We ran PBEsol on HSE06 geometries on a cadmium dopant on a gallium site complexed with a cadmium dopant on a gallium site in wurtzite gallium nitride (space group P6_3mc, #186) (charge -1, spin 1/2, about Cs symmetry, nucleus: Ga with 4 N at 1.90 to 1.96 Å, 3.09 Å from the atom with the most spin) and found that its CQ(⁶⁹Ga) is -9.71 MHz and its Voronoi spin population of the atom is -0.002 electrons.